Task: estimate the r2SCAN+rVV10 result for C12H13N2O8V (P-1).
Answer: VB1–VB2 splitting 0.00 eV